Calculated properties

With WC, we obtain for BaSr₂CaS₄ [Cmmm] (remark: doubtful) a CBM effective mass of 0.43 m_0.
Calculations on the (010) surface of AcHO2 [P21/m] (12.2 Å film) with LDA yield a CBM depth below vacuum of 1.59 eV.
With MGGAC, we obtain for the point defect Pd_Hf (15-fold site) in Hf₅Si₃ [P3̄1m] (1 of 30 replaced) a DOS within ~0.4 eV of EF of 0.458 states/eV per atom.
Calculations on the Cs₂SrMnBr₆(101̄0) surface [P3̄m1] (20.0 Å thick) with SOGGA yield a largest on-site spin moment of 4.414 Bohr magnetons.
With r²SCAN, we obtain for the point defect Sb_P (site 3 of 3) in Ga₃Al₂P₅ [C2] (1 of 15 replaced) a cell parameter a of 12.31 Å, a lattice parameter b of 5.506 Å, a c of 8.705 Å, an average distance from the dopant site to its 4 nearest neighbors of 2.575 Å and a ΔV/V (per-atom volumes) of 2.388 %.
With PBEsol, we obtain for the TaNb₂Co₉(0001) surface [R3̄m] (6.2 Å thick) a vacuum work function of 4.87 eV.
With PET-OMat-S (machine-learned potential), we obtain for HfZr₃Co₄Zn₂ [C2] an arithmetic mean of the Voigt and Reuss shear moduli of 37.54 GPa, a VRH Young's modulus of 103.4 GPa, a highest Γ-point phonon frequency of the simulation cell of 252.3 1/cm, an enthalpy of mixing ΔH_mix from the Immm end members Hf₂Co₂Zn and Zr₂Co₂Zn of 0.869 meV atom⁻¹, a ν_VRH of 0.377 and a polycrystalline longitudinal sound velocity of 4.699 km/s.
Calculations on an atomically thin sheet of WMo₄S₄Se₆ [Cm] (1 monolayer) with r²SCAN (remark: doubtful) yield a CBM depth below vacuum of 4.18 eV.
With HSE06+D3(BJ), we obtain for the point defect Pb_Sb in SbAsS₃ [Pnma] (1 of 8 replaced) (remark: doubtful: the cells may differ in a second way, such as a distortion that only some of them made, so their differences needn't come from the stated change) a calculated width of the largest electronic gap close to EF of 1.785 eV and a calculated HOMO-LUMO gap of 0.000 eV. In the lab, SbAsS3 (amorphous) shows an optical gap of 1.87 eV (film, 298 K, indirect allowed Tauc fit, after 532 nm laser illumination, optical transmission).
With PBEsol+D3(BJ), we obtain for a sheet of SnZnTe2 [P63mc] (1 layer) a calculated band-gap energy of 0.94 eV.
Calculations on HfZrNb₂N₄ [P3m1] with PET-MAD-S 1.6 (machine-learned potential) yield a bulk modulus B0 of 241 GPa.
With r²SCAN+rVV10, we obtain for the Rh₃Sn(100) surface [I4/mmm] (5.9 Å thick) (remark: doubtful: it includes the strain energy of another functional's geometry) a surface formation energy of 2.15 J/m2.
With r²SCAN, we obtain for the CoAg₂Cu₂(001) surface [I4/mmm] (9.0 Å thick) a surface formation energy of 1.11 J/m2.
With r²SCAN, we obtain for Cu₂InAlTe₄ [I4̄] a cell parameter a of 6.135 Å and a c of 12.25 Å.
Calculations on Mo substituting for W (next to 4 Ta and 4 W) in Ta2W5 [R-3m] (1 in 20) with PBEsol yield a DOS within ~0.4 eV of EF of 0.415 states/eV per atom.
With LDA, we obtain for the KPtF₆(112̄0) surface [R3̄] (7.4 Å thick) a vacuum work function of 8.32 eV.
Calculations on Cs₂Rb₂OAt₂ [I4/mmm] with PBEsol yield an elastic stiffness constant C33 of 19.75 GPa, an elastic stiffness constant C44 of 1.13 GPa and a ν_VRH of 0.335.
With PBEsol0, we obtain for CaPb3Ge2O8 [C2] a calculated band-gap energy of 4.61 eV.
Calculations on a sheet of PtPdSe4 [C2/m] (1 layer) with r²SCAN+D3(BJ) yield an ionisation energy of 5.80 eV.
With r²SCAN+D3(BJ), we obtain for an atomically thin sheet of Ca₂CdI₆ [C2/m] (N = 3 layers) an ionisation energy of 6.90 eV.
With r²SCAN, we obtain for the rock salt ZnO(110) surface [Fm3̄m] (6.0 Å thick) a CBM depth below vacuum of 4.87 eV. Experiment gives ZnO (P63mc) an electron affinity of 4.2 eV (approximate).
With PBEsol, we obtain for P substituting for Se (site 1 of 2) in LaIr4Se8 [R-3m] (1 in 16) a substitutional energy of 0.16 eV.
Calculations on Ti₂VSn [P4/mmm] with r²SCAN yield a DOS within ~0.2 eV of EF of 0.731 states/eV per atom and a mean carrier speed at the Fermi energy of 3.288 10⁵ m/s.
Calculations on CaRuIrSi2 [I-4m2] with HSE06 yield a calculated band-gap energy of 0.00 eV.